Calculated properties

According to r2SCAN meta-GGA, Zr2IrAl3 (space group P63/mmc) has a mean energy of a set of vacancies of 2.27 eV.
At the r2SCAN+rVV10 level, wurtzite ZnPo shows a magnetic moment of 0.00 μB/atom.
At the r2SCAN meta-GGA level, Al6Ca2SrC6 (space group P-3m1) shows a volume of 13.3 Å³/atom.
According to r2SCAN+rVV10, a neutral vacancy on the germanium sublattice (V_Ge) in GeTe3 (space group Pmm2) has a change of the net moment by a vacancy of 0.00 μB.
According to DFT (PBEsol), the (111) surface of GeSiO4 (space group C2221) has a surface energy of 0.94 J/m2.
According to r2SCAN, harmonic, TiNbN2 (space group R-3m) has a lowest optical phonon at Γ (negative if imaginary) by r2SCAN of 126 cm⁻¹, a highest phonon at Γ without the LO shift by r2SCAN of 548 cm⁻¹, a lowest phonon among the waves that double the cell (negative if imaginary) by r2SCAN of -201 cm⁻¹, a most imaginary phonon (negative, or 0 if there is none) by r2SCAN of -201 cm⁻¹ and a top of the phonon spectrum by r2SCAN of 583 cm⁻¹.
At the r2SCAN meta-GGA level, Mo3Cu2BaNa2O12 (space group I41/acd) shows a volume of 14.1 Å³/atom.
At the r2SCAN meta-GGA level, Zr2NF2 (space group P-3m1) shows a magnetic moment of 0.00 μB/atom.